Calculated properties

Compound	Symmetry	Functional	Bulk modulus [GPa]
downeyite (SeO2)	-	r2SCAN	25
Pd2Te3	R-3c	PBEsol	87